Q: What does PET-OMAD-S (machine-learned potential) give for Ca₂H₅Ir (space group I4mm) (in the unit cell of Sr₂IrH₅)?
A: The lowest Γ-point phonon frequency excluding acoustic modes (imaginary reported as negative) is 100.0 1/cm.

Q: What does HSE06 hybrid DFT give for K₄Li₄SSeTe₂ (space group I4mm)?
A: The mass density is 2.876 g/cc, the average nearest-neighbor distance ⟨dNN⟩ is 2.879 Å, the lattice parameter along the a axis is 6.528 Å, the unit cell dimension c is 14.92 Å, the average distance between Se and its 4 nearest neighbours is 2.736 Å and the average distance between S and its 4 nearest neighbours is 2.564 Å.

Task: estimate the r2SCANh result for CaLi₄Sb₂ (space group R3̄m).
Answer: calculated electronic band gap 1.46 eV

Task: estimate the r2SCAN meta-GGA result for In3GaAs4 (space group P-4m2) (-0.75% biaxial strain in the (110) plane).
Answer: volume 26.8 Å3/atom

Q: What does r2SCAN meta-GGA give for Pt₃Ru₂ (space group R3̄m) (ε_biax = +2.4% in the (0001) plane)?
A: The lattice parameter along the a axis is 2.790 Å, the unit cell dimension c is 33.46 Å, the mass density is 17.39 g/cc, the average nearest-neighbor distance ⟨dNN⟩ is 2.698 Å, the minimum first-shell distance around Pt is 2.755 Å and the longest center-to-vertex distance in the Pt coordination polyhedron is 2.827 Å.

Q: What does DFT-LDA give for TiNiAl (space group P63/mmc) (remark: doubtful: it includes the strain energy of another functional's geometry)?
A: The formation energy per atom is -0.52 eV/atom.

Q: What does DFT (PBEsol) give for C₇Si₄Ti₃ (space group R3m)?
A: The volume is 11.4 Å3/atom.

Task: estimate the r2SCAN meta-GGA result for La2InGa3Al4 (space group Amm2) (+1.6% uniaxial strain along [001], other dimensions held).
Answer: lowest Γ-point phonon frequency excluding acoustic modes (imaginary reported as negative) 73.06 1/cm

Q: What does r2SCAN meta-GGA give for InLaSc₂ (space group P4/mmm)?
A: The electronic DOS in a window of about ±0.2 eV centered on the Fermi energy is 0.913 states/eV per atom, the Fermi velocity averaged over the Fermi surface is 3.204 10⁵ m/s, the shear modulus (VRH average) is 29.93 GPa, the Hill Young's modulus EH is 73.38 GPa, the elastic tensor component C11 is 79.75 GPa and the elastic tensor component C12 is 23.22 GPa.

Q: What does rVV10 give for CrFeMn₂Ta₂ (space group C2/m)?
A: The magnetization M is 0.54 μB/atom.

Task: estimate the MACE-MPA-0 (machine-learned potential) result for Al₄NiRhRu₂ (space group Pmm2) ([100] axis strained uniaxially by -3%).
Answer: volume 13.0 Å3/atom

Task: estimate the DFT (PBEsol) result for ScTiY (space group I4mm).
Answer: electronic DOS in a window of about ±0.2 eV centered on the Fermi energy 1.643 states/eV per atom, Fermi velocity averaged over the Fermi surface 2.245 10⁵ m/s, shear modulus (VRH average) 28.49 GPa, Hill Young's modulus EH 73.35 GPa, elastic tensor component C11 107.8 GPa and elastic tensor component C12 11.05 GPa

Task: estimate the DFT (PBEsol) result for CHfMo (space group Fmmm) (remark: without LO-TO splitting).
Answer: ω_max(Γ) 544 1/cm

Task: estimate the r2SCAN+D3(BJ) result for orthorhombic Sb₂Se₃ (space group Pnma) ([001] axis strained uniaxially by +2%).
Answer: lowest Γ-point phonon frequency excluding acoustic modes (imaginary reported as negative) 18.21 1/cm

Task: estimate the DFT (PBEsol) result for AgLu₂Pd (space group P4/mmm) ([110] axis strained uniaxially by +1%).
Answer: strain energy per atom 0.606 meV atom⁻¹ and axial stress under uniaxial loading (tensile positive) 1.042 GPa

Task: estimate the HSE06 hybrid DFT result for BeS₅Zn₄ (space group I4̄m2).
Answer: calculated electronic band gap 3.76 eV